| Crystal | System | Functional | Remark | Gallium-69 contact hyperfine constant [MHz] | Dipolar hyperfine coupling T(⁶⁹Ga) (A∥ = A$_{iso}$ + 2T) [MHz] |
|---|---|---|---|---|---|
| GaN | Ir-on-Ga substitution (Ir$_{Ga}$), charge +1, spin 1/2, about Cs symmetry, nucleus: Ga with 4 N at 1.93 to 1.99 Å, 3.19 Å from the atom with the most spin, mean of 2 alike | r2SCAN on HSE06 geometries | the isotropic part lacks core polarization; in a test radical the isotropic part was over 25% off the all-electron value | -15.6 | 1.06 |